DFT results

crystal	symmetry	case	method	remark	result	lab value
CaMnSe3	#87	-	PBE	not the ground state; doubtful: the cell's symmetry or starting geometry may have kept it from a lower structure	density of states within about 0.2 eV of the Fermi level 0.324 states/eV per atom; largest spin moment on one atom 2.965 μB	-
Ga3AlN2P2	#8	-	PBEsol	-	density of states within about 0.2 eV of the Fermi level 0.039 states/eV per atom	-
K6NI3	Fm-3m	-	PBEsol	-	volume 42.5 Å³ per atom	-
AlTaO4	I41md	-	PBE0@PBE	-	computed band gap 5.32 eV	-
RbSr2AsBr2	P-6m2	-	r2SCAN	-	volume 35.5 Å³ per atom	-
CsPbI3	P4/mbm	-1% biaxial strain in the (001) plane	PBE	-	lattice constant a 8.751 Å; lattice constant c 6.542 Å; density 4.779 g/cm³; mean distance to the nearest neighbour 3.373 Å; shortest distance from I to its first shell of neighbours 3.209 Å; longest distance from I to its first shell of neighbours 3.271 Å	unstrained CsPbI3 (β, tetragonal perovskite, P4/mbm): a = 8.827, c = 6.299 Å (high-temperature phase)
Th2BiN2	#139	at 4 GPa	optB86b-vdW	-	computed band gap 0.00 eV	-
Hf3NbN4	#65	-	PET-OMAD-S (machine-learned potential)	-	bulk modulus 255 GPa	-